2H-tin(IV) sulfide (P$\bar{3}$m1, trigonal), (0001) plane strained biaxially by +0.8% | GW (G0W0 from LDA) | theoretical band-gap energy: 2.0 eV [experiment: unstrained SnS2 (CdI2 type, berndtite, P-3m1): band gap 2.2 eV]
WS$_2$ (tungsten disulphide) (P6$_3$/mmc, hexagonal), (0001) plane strained biaxially by +4.5% | HSE06@PBE (remark: doubtful: the step to a band edge, which was taken from another method's bands, may not hold here) | theoretical band-gap energy: 0.9 eV [experiment: unstrained WS2 (P63/mmc): band gap 1.4 eV (indirect, bulk)]
ordered Ge$_{0.375}$Si$_{0.625}$ (P3m1, trigonal), sheared by +5.4% between the [1$\bar{1}$00] and [11$\bar{2}$0] axes | LDA | theoretical band-gap energy: 0.0 eV
LiZnPTe4 (I-4) | HSE06 | theoretical band-gap energy: 1.1 eV
CsGeCl$_3$ (caesium germanium chloride) (R3m, rhombohedral) | GW (G0W0 from PBE) | theoretical band-gap energy: 2.5 eV
Pb4S2SeTe, sheet | HSE06 | theoretical band-gap energy: 1.6 eV
ordered Zr$_{1.5}$Ti$_{1.5}$Hg (R32, rhombohedral) | vdW-DF-C09 | theoretical band-gap energy: 0.0 eV
InS (R3m) | HSEsol | theoretical band-gap energy: 1.4 eV [experiment: InS (orthorhombic, Pnnm): band gap 1.9 eV]
CuCo$_4$ (Cm, monoclinic), uniaxial strain ∥ [100]: -3% | PBEsol | theoretical band-gap energy: 0.0 eV
VNbTaN$_3$ (P3m1, trigonal), uniaxial strain ∥ [0001]: +1.5% | PBEsol | theoretical band-gap energy: 0.0 eV
TiHf$_2$N$_3$ (C2/m, monoclinic), uniaxial strain ∥ [001]: +3.6% | PBE | theoretical band-gap energy: 0.0 eV
Al$_6$As$_5$Sb (P3m1, trigonal) | GLLB-SC | theoretical band-gap energy: 1.3 eV
GaZn$_3$N (Pm$\bar{3}$m, cubic) | LDA | theoretical band-gap energy: 0.0 eV
B2 W$_{0.5}$Mo$_{0.5}$ (Pm$\bar{3}$m, cubic), initial structure: P4/mmm | revPBE | theoretical band-gap energy: 0.0 eV
ZrF$_4$ (zirconium fluoride) (Ccce, orthorhombic), 6 GPa | HSE06@PBE | theoretical band-gap energy: 8.4 eV
ordered Sn$_{0.25}$Ge$_{0.75}$O$_2$ (P2, monoclinic), +2% [001] uniaxial strain, lateral dimensions fixed | PBEsol | theoretical band-gap energy: 1.3 eV